Calculated properties

Q: What does r2SCAN+U give for NiNpO$_{6}$Ra$_{2}$ (Fm$\bar{3}$m)?
A: The oxygen 2p occupation number per atom is 4.9 and the O 2p-band center vs. VBM (occupied states) is -2.03 eV.